First-principles data

Compound	Symmetry	Functional	Remark	Result
RbLiTa2O6	Pmm2	LDA	doubtful: it includes the strain energy of another functional's geometry	heat of formation -2.99 eV/atom
MnFe5P	P4/mmm	r²SCAN	doubtful: it relaxed to a cell whose proportions differ from the given one's by over 8%	density of states within about 0.2 eV of the Fermi energy 0.627 states/eV per atom; degree of spin polarisation around EF -46.01 %; largest single-site spin moment (m_max) 3.729 μB